Calculated properties

zinc blende SnGe, at a pressure of 6 GPa | GFN1-xTB (tight binding) | enthalpy relative to the Pmma phase 38.81 meV atom⁻¹